At the TASK level, an O vacancy near the interface of HfO2/SiO2 on Si(001) (0.1 Å into the amorphous SiO2 from interface 1, the upper (001) face of Si against SiO2) (remark: one site in one model; shallow levels aren't counted) shows a stable charge q for EV ≤ EF ≤ EC of Si of 0.00 e. At the r2SCAN level, a Si dangling bond (backed by three Si, a centre of the Pb family) with As in place of the Si near the interface of SiO₂ on a Si(001) substrate (model #3) (0.9 Å from interface 1 on the Si side) (remark: one site in one model; shallow levels aren't counted) shows a stable charge q for EV ≤ EF ≤ EC of Si of 0.00 e.